DFT results

HSE06 run on Al5NbTaTi in P4/mmm, tetragonal (remark: without LO-TO splitting) finished: highest zone-center phonon = 333 cm-1